Simulation summary

crystal & space group & theory & energy per atom referenced to the Pmn21 structure [meV per atom] \\
\hline
ordered Ga$_{0.5}$Al$_{0.5}$N & No. 156 & DFT (LDA) & 4.11 \\